tetragonal MgGaAlSnAs$_4$ (space group I-4, no. 82)
functional: a photovoltaic cell's simulation (drift-diffusion, with HSE06's gap and AMSET on r2SCAN's bands)
photovoltaic efficiency η in sunlight: 17.1 %
FF (solar illumination): 77 %
short-circuit current density J$_{sc}$ normalized to solar irradiance: 332 mA/W
open-circuit photovoltage under sunlight: 0.67 V

CdAlSbSe (space group Pca21)
functional: a photovoltaic cell's simulation (drift-diffusion, with HSE06's gap and AMSET on r2SCAN's bands)
photovoltaic efficiency η in sunlight: 17.7 %
FF (solar illumination): 80 %
short-circuit current density J$_{sc}$ normalized to solar irradiance: 242 mA/W
open-circuit photovoltage under sunlight: 0.91 V

orthorhombic ZnInPTe (space group Pmn2$_1$, no. 31), light: sun, lifetime: 1, gap: HSE06, bands: semilocal
functional: a photovoltaic cell's simulation (drift-diffusion, with HSE06's gap and AMSET on r2SCAN's bands)
photovoltaic efficiency η in sunlight: 19.2 %
open-circuit photovoltage under sunlight: 0.90 V
short-circuit current density J$_{sc}$ normalized to solar irradiance: 266 mA/W
FF (solar illumination): 80 %

tetragonal MgGa$_2$SiAs$_4$ (space group I-42m, no. 121), light: sun, lifetime: 1, gap: HSE06, bands: semilocal
functional: a photovoltaic cell's simulation (drift-diffusion, with HSE06's gap and AMSET on r2SCAN's bands)
photovoltaic efficiency η in sunlight: 17.9 %
open-circuit photovoltage under sunlight: 0.89 V
short-circuit current density J$_{sc}$ normalized to solar irradiance: 251 mA/W
FF (solar illumination): 80 %

monoclinic Cd$_3$In$_4$Se$_9$ (space group C2, no. 5), light: sun, lifetime: 1, gap: HSE06, bands: semilocal
functional: a photovoltaic cell's simulation (drift-diffusion, with HSE06's gap and AMSET on r2SCAN's bands)
photovoltaic efficiency η in sunlight: 18.3 %
open-circuit photovoltage under sunlight: 0.92 V
short-circuit current density J$_{sc}$ normalized to solar irradiance: 251 mA/W
FF (solar illumination): 79 %

tetragonal AgMgCdInTe$_4$ (space group I-4, no. 82), light: sun, lifetime: 1, gap: HSE06, bands: semilocal
functional: a photovoltaic cell's simulation (drift-diffusion, with HSE06's gap and AMSET on r2SCAN's bands)
photovoltaic efficiency η in sunlight: 18.1 %
open-circuit photovoltage under sunlight: 0.75 V
short-circuit current density J$_{sc}$ normalized to solar irradiance: 310 mA/W
FF (solar illumination): 78 %

tetragonal MgHgZn$_2$Te$_4$ (space group I-42m, no. 121), light: sun, lifetime: 1, gap: HSE06, bands: semilocal
functional: a photovoltaic cell's simulation (drift-diffusion, with HSE06's gap and AMSET on r2SCAN's bands)
photovoltaic efficiency η in sunlight: 18.7 %
open-circuit photovoltage under sunlight: 0.99 V
short-circuit current density J$_{sc}$ normalized to solar irradiance: 235 mA/W
FF (solar illumination): 81 %

rhombohedral ZnAlAsTe (space group R3m, no. 160), light: sun, lifetime: 1, gap: HSE06, bands: semilocal
functional: a photovoltaic cell's simulation (drift-diffusion, with HSE06's gap and AMSET on r2SCAN's bands)
photovoltaic efficiency η in sunlight: 17.5 %
open-circuit photovoltage under sunlight: 0.96 V
short-circuit current density J$_{sc}$ normalized to solar irradiance: 227 mA/W
FF (solar illumination): 80 %